According to r²SCAN with semicore states, a Ga atom (bonded to 4 O at 1.83 to 1.88 Å) in amorphous InGaZnO4 of low density (5.53 g/cm³) (defect-free, quenched sample 5) (remark: such values missed their lab check; a learned potential made the glass) has a ⁷¹Ga QCC (C_Q) of 14.9 MHz.